When PdK2P2 (space group Cmcm) is calculated with r2SCAN+rVV10, the net spin moment is 0.00 μ_B/atom.
When ScYO3 (space group R-3) is calculated with r²SCAN, the net spin moment is 0.00 μ_B/atom.